Calculated properties

Calculations on W at the Σ11 (332)[1-10] symmetric tilt grain boundary in fcc Cu (sitting substitutionally on Cu positions, solute excess counted as 0.83 solute atoms per nm²) with LAK + Landauer transport (remark: the same calculation in r2SCAN missed its lab check on pure metals' clean boundaries; may not be converged) yield a ΔRA relative to the clean boundary of 0.216 fΩ m², an ASR (area-specific resistance) of 0.402 fΩ m², an average reflection probability R of 31.1 % and a Landauer–Büttiker conductance per unit area of 0.7718 ×10¹⁵ S/m².
Calculations on Cu substituting for Al at the Σ11 (113)[1-10] symmetric tilt grain boundary of L1₂ Al3Sc (1.81 solute atoms/nm²) with PBEsol + Landauer transport (remark: the same calculation in r2SCAN missed its lab check on pure metals' clean boundaries; the solute hardly binds there; the solute's site lies off the boundary plane; may not be converged) yield a ΔRA relative to the clean boundary of 0.14 fΩ m², an ASR (area-specific resistance) of 1.85 fΩ m², an average reflection probability R of 51.6 % and a Landauer–Büttiker conductance per unit area of 0.2783 ×10¹⁵ S/m².
With r²SCAN + Landauer transport, we obtain for Sn substituting for Ti at the (131) twin boundary in C54 TiSi2 (2.74 solute atoms per nm², with a the shortest axis and c the longest) (remark: this method missed its lab check on pure metals' clean boundaries; the solute changed the boundary's structure; may not be converged) a ΔRA relative to the clean boundary of 0.31 fΩ m², an ASR (area-specific resistance) of 2.25 fΩ m², an average reflection probability R of 58.4 % and a Landauer–Büttiker conductance per unit area of 0.2594 ×10¹⁵ S/m².
Calculations on W at the Σ9 (221)[1-10] symmetric tilt boundary in face-centred cubic Ir (sitting substitutionally on Ir positions, solute excess counted as 2.25 solute atoms per nm²) with PBEsol+SOC + Landauer transport (remark: the same calculation in r2SCAN missed its lab check on pure metals' clean boundaries; may not be converged) yield a ΔRA relative to the clean boundary of 0.112 fΩ m², an ASR (area-specific resistance) of 0.783 fΩ m², an average reflection probability R of 59.5 % and a Landauer–Büttiker conductance per unit area of 0.7589 ×10¹⁵ S/m².
Calculations on substitutional Mn (Ni site) at the (011) twin boundary of NiSi in the MnP structure (1.51 solute atoms/nm²) with LDA + Landauer transport (remark: the same calculation in r2SCAN missed its lab check on pure metals' clean boundaries; what a magnetic solute adds depends strongly on the functional; the functionals differ on the solute's moment; may not be converged; its magnetic state is unsure) yield a ΔRA relative to the clean boundary of 0.14 fΩ m², an ASR (area-specific resistance) of 1.91 fΩ m², an average reflection probability R of 52.2 % and a Landauer–Büttiker conductance per unit area of 0.2733 ×10¹⁵ S/m².
With r²SCAN + Landauer transport, we obtain for the bcc Mo Σ7(321)[-111] symmetric tilt GB with Ru solute (sitting substitutionally on Mo positions, solute excess counted as 2.69 solute atoms per nm²) (remark: this method missed its lab check on pure metals' clean boundaries; the solute changed the boundary's structure; may not be converged) a ΔRA relative to the clean boundary of 0.063 fΩ m², an ASR (area-specific resistance) of 0.830 fΩ m², an average reflection probability R of 49.7 % and a Landauer–Büttiker conductance per unit area of 0.5988 ×10¹⁵ S/m².
With LAK + Landauer transport, we obtain for Ag at the Σ5 (001) twist grain boundary in fcc Rh (substituting for Rh, 1.38 solute atoms per nm²) (remark: the same calculation in r2SCAN missed its lab check on pure metals' clean boundaries; may not be converged) a ΔRA relative to the clean boundary of 0.043 fΩ m², an ASR (area-specific resistance) of 0.418 fΩ m², an average reflection probability R of 50.1 % and a Landauer–Büttiker conductance per unit area of 1.199 ×10¹⁵ S/m².
Calculations on Mg solute at the Σ5 (310)[001] STGB in bcc W (sitting substitutionally on W positions, solute excess counted as 6.3 solute atoms per nm²) with PBEsol+SOC + Landauer transport (remark: the same calculation in r2SCAN missed its lab check on pure metals' clean boundaries; the solute changed the boundary's structure; may not be converged) yield a ΔRA relative to the clean boundary of 1.41 fΩ m², an ASR (area-specific resistance) of 2.65 fΩ m², an average reflection probability R of 68.2 % and a Landauer–Büttiker conductance per unit area of 0.2569 ×10¹⁵ S/m².
Calculations on Ag substituting for Ni at the Σ3 (111)[1-10] symmetric tilt grain boundary in CsCl-type NiAl (7.04 solute atoms/nm²) with r²SCAN + Landauer transport (remark: this method missed its lab check on pure metals' clean boundaries; may not be converged) yield a ΔRA relative to the clean boundary of 0.542 fΩ m², an ASR (area-specific resistance) of 1.24 fΩ m², an average reflection probability R of 57.3 % and a Landauer–Büttiker conductance per unit area of 0.4612 ×10¹⁵ S/m².